Calculated properties

According to r²SCAN, Hf8MnPd3 [P4/mmm] has a Vzz(Mn) of -1.24 ×10²¹ V/m², an EFG asymmetry parameter η at the Mn site of 0.00, a magnitude of the Mn quadrupole coupling constant of 9.90 MHz and a highest pure quadrupole resonance frequency of manganese of 2.97 MHz.
According to r²SCAN, BaCa2RhIn [P4/mmm] has a site-projected magnetic moment of Ba of 0.17 μ_B, a site-projected magnetic moment of Ca of 0.03 μ_B and a site-projected magnetic moment of Rh of 0.12 μ_B.
According to r²SCAN, Ca3NiIn3Ge2 [P-62m] has a shear modulus μ of 43.2 GPa, a Young's modulus of 105 GPa, a Poisson ratio (ν) of 0.21, a theoretical density of 5.52 g/cm3, a bulk modulus of elasticity of 61.1 GPa and an AU of 0.25.
According to r²SCAN, PbLuCuSe3 [Cmcm] has a first-order pressure coefficient of the electronic gap of 15.0 meV/GPa, a theoretical volume deformation potential of the band gap aV of -0.84 eV, a theoretical rate of change of the minimum vertical gap with the natural logarithm of volume of -1.14 eV and a bulk modulus of elasticity of 56.0 GPa.